Computed values

a-InGaZnO4 (low density, 4.75 g/cc), Zn atom (bonded to 4 O; 3.84 Å from the defect) at an O vacancy holding two H (charge +2; as one H on metal and a hydroxyl; the missing O was bonded to 2 In and 1 Ga; nearest metals Ga at 1.7 Å, In at 2.0 Å, In at 2.4 Å, Ga at 3.3 Å and Zn at 3.8 Å); DFT (r2SCAN) (remark: not checked against measurements; a learned potential made the glass; without the cell's charged background, about 0.2 eV higher per unit of positive charge; with the core hole its sign may differ); initial-state Zn 1s core-level binding energy shift relative to the Zn average in the defect-free film 0.65 eV; initial-state contribution to the Zn 1s binding energy shift, referenced to the same atom with no defect present 0.24 eV